Q: What does BLYP give for face-centered cubic Pd?
A: The unit-cell parameter a is 4.030 Å.
When it is measured, a = 3.89 Å (cubic).

Task: estimate the DFT-HSE06 result for alpha-CsCl [Pm3̄m] (on the r2SCAN+rVV10 structure).
Answer: calculated energy gap 6.66 eV
Measurements on it find a band gap of 8.3 eV (CsCl type, mostly low-temperature values).